Computed values

MS0 predicts that Sn₂Ti₃S₃Se₇ (space group P3m1) has a calculated band gap of 0.38 eV.
DFT (PBEsol) predicts that Mn3Co5 (space group Pmm2) (+4.5% biaxial strain in the (001) plane, other dimensions held) (remark: doubtful) has a calculated band gap of 0.00 eV.
hybrid DFT (HSE06) gives B19 PtMo ((001) in-plane biaxial strain of +3%) a calculated band gap of 0.00 eV.
MGGAC predicts that Sn2Zn3Te2O3 (space group P1) has a calculated band gap of 0.90 eV.
HSE06@PBE gives a sheet of SnS2 a calculated band gap of 2.43 eV.
HSE06+D3(BJ) predicts that O (space group P4₁2₁2) has a calculated band gap of 3.88 eV.
B3PW91 predicts that C₁₄Cl₈S₂ (space group P2₁/c) (remark: doubtful: differences from other cells or methods may come from unequal k-meshes, smearings or other settings) has a calculated band gap of 3.41 eV.
evGW0@r²SCAN gives K₂BaGeSSe₃ (space group P1) (same cell size and shape as BaAg₂GeSSe₃) a calculated band gap of 3.21 eV.